Calculated properties

Q: What does DFT-HSE06 give for chlorine in an interstitial position in Ge4 S3 Se1 (#2) (alloy with ordered site occupancies) (remark: this charge state isn't settled)?
A: The nearest-neighbour Cl–Ge distance, charge state +1 is 2.11 Å and the nearest-neighbour Cl–Ge distance, charge state -1 is 2.21 Å.